Calculated properties

At the AK13 level, the neutral P vacancy (V_P) (site 3 of 7) in monoclinic Ga4Al4NP7 (Cm) (32-atom supercell) (remark: doubtful: the moment doesn't fit the electron count, so bands are partly filled on this k-mesh) shows a calculated widest band gap in the vicinity of the Fermi level of 0.465 eV and a calculated ε(lowest unoccupied) − ε(highest occupied) of 0.000 eV.
At the HSE level, the neutral Sr vacancy (V_Sr) in hexagonal SrMgCu2 (P63/mmc) (32-atom supercell) shows a near-Fermi-level density of states (DOS, window half-width ≈ 0.4 eV) of 0.402 states/eV per atom.
According to DFT-LDA, orthorhombic zinc telluride (ZnTe) (C222) has a median of the optical transition energies of 3.393 eV.
At the r²SCAN level, trigonal ordered Cs1.5Rb0.5K0.5Na0.5As (P3m1) shows a CBM effective mass of 0.17 m₀.
At the r²SCAN level, the tetragonal HfFe4Ge2(100) surface (P42/mnm) (3.5 Å thick) shows an E_surf of 1.9 J/m^2.
According to MS0, Sc substituting for Ti in beta-Al2TiO5 (Cmcm) (1 in 6) has a calculated widest band gap in the vicinity of the Fermi level of 3.519 eV and a calculated ε(lowest unoccupied) − ε(highest occupied) of 0.000 eV.
According to GGA-PBEsol, a neutral In-on-Sc antisite (12-fold site) in Sc3InO2 (Pmmn) (24-atom cell) has a near-Fermi-level density of states (DOS, window half-width ≈ 0.4 eV) of 0.344 states/eV per atom.
At the GW (G0W0@HSE06) level, Pb at the Ga position (Pb_Ga) in monoclinic Ga2Si2O7 (P21/c) (substituted fraction x = 1/8) shows a calculated widest band gap in the vicinity of the Fermi level of 2.641 eV and a calculated ε(lowest unoccupied) − ε(highest occupied) of 2.558 eV.
According to SevenNet-0 (machine-learned potential), cubic BaPdGa (P213) has a mean atomic volume of 28 Å³ per atom.
At the HSE level, the (11-20) surface of NaDySe2 (R-3m) (4.1 Å film) (remark: doubtful: this k-mesh is coarse for a metal) shows a conduction band minimum below the vacuum level of 2.5 eV.
According to GGA-PBEsol, monoclinic ordered Mg0.8Zn0.2S0.6Se0.4 (Cm) has an enthalpy of formation of -1.2 eV/atom.
At the r2SCAN+SOC level, Al substituting for Sc in ScBiRu2O6 (R3) (1 in 4) (remark: doubtful: it includes the strain energy of another functional's geometry) shows a substitution energy of 2.3 eV.
At the GGA-PBEsol level, the (001) surface of Fe4Pd4Ni (I4/mmm) (3.6 Å film) shows a magnetic moment of 1.6 μB per atom.
According to OFR2, rhombohedral Ca2PtAl3 (R-3m) (remark: doubtful: it includes the strain energy of another functional's geometry) has an enthalpy of formation of -0.6 eV/atom.
At the DFT-LDA level, W at the Cr position (W_Cr) in cubic MoCr4Pt (F-43m) (substituted fraction x = 1/16) shows a near-Fermi-level density of states (DOS, window half-width ≈ 0.4 eV) of 0.930 states/eV per atom.
At the HSE level, F substituting for O in Ca4OCl6 (P63mc) (1 in 4) (remark: doubtful) shows a total magnetization of the cell of 0.500 μB and a largest local magnetic moment (spin contribution) of 0.055 μB.
At the HSE12 level, CsC2N5 (C2/c) shows a calculated Eg of 6.0 eV.
At the r²SCAN level, a neutral In-on-Ti antisite in TiIr2In (I4/mmm) (32-atom cell) shows a mean outward displacement of first-shell atoms from the defect site of 0.037 angstrom and a maximum host-atom displacement of 0.045 angstrom.
At the mTASK level, the neutral C interstitial (C_i) in triclinic Ta3As (P1) (32-atom supercell) shows a near-Fermi-level density of states (DOS, window half-width ≈ 0.4 eV) of 0.461 states/eV per atom.
According to r2SCAN+SOC, Ga substituting for In in Mg7In (Fm-3m) (1 in 8) (remark: doubtful: it includes the strain energy of another functional's geometry) has a substitution energy of 0.2 eV.
At the HSE level, the (10-10) surface of D019 Fe3Ge (P63/mmc) (8.8 Å film) shows a calculated Eg of 0.0 eV.
According to GGA-PBEsol, the neutral Sr vacancy (V_Sr) in tetragonal LiSr2AgO4 (P4/mmm) (32-atom host supercell, chemical potentials taken from the elemental phases) has a defect formation enthalpy ΔHf of 8.4 eV.
At the PET-OMat-S (machine-learned potential) level, the (11-20) surface of CaPtZn2 (R3m) (8.7 Å film) shows an E_surf of 0.8 J/m^2.
According to PET-OMAD-S (machine-learned potential), In at the Si position (In_Si) in orthorhombic K2SiP2 (Ibam) (substituted fraction x = 1/6) has a substitution energy of 1.1 eV.